With DFT-HSE06, we obtain for Sr on Hf's site next to a vacancy of O in HfO2 in Pca21 (charge +1, spin 1/2, on the O site with 3 Hf at a mean 2.10 Å, about C1 symmetry, nucleus: Hf with 8 O at 2.05 to 2.81 Å, 2.81 Å from the atom with the most spin) (remark: this charge is never the stable one; the electron may be partly the host's own; the isotropic part lacks core polarization) a ¹⁷⁷Hf A-tensor eigenvalue of smallest magnitude of -8.21 MHz, a hafnium-177 hyperfine interaction tensor eigenvalue with the middle absolute value of -8.81 MHz and a hafnium-177 hyperfine interaction tensor eigenvalue farthest from zero of -9.64 MHz.